Y<sub>2</sub>PdAs<sub>2</sub>(11-20) slab (P6<sub>3</sub>mc, hexagonal), 8.5 Å thick layer by HISS (remark: doubtful: this k-mesh is coarse for a metal) -> electron affinity 3.43 eV
Mg2Hg4Se3Te3 (P1), Cd substituting for Hg (site 3 of 4), 1 in 12 by DFT-LDA -> computed gap between filled and empty levels 0.000 eV
Sc<sub>3</sub>RuGa<sub>2</sub>Al<sub>3</sub> (P31m, trigonal) by HSE06 hybrid DFT -> density of states within about 0.4 eV of the Fermi level 0.406 states/eV per atom
LaY<sub>3</sub>Ni<sub>8</sub> (Cm, monoclinic), V<sub>Ni</sub><sup>0</sup> defect (site 1 of 4), 36-atom cell, μ<sub>i</sub> = μ<sub>i</sub>(pure element) by r2SCAN+rVV10 -> defect formation energy 1.62 eV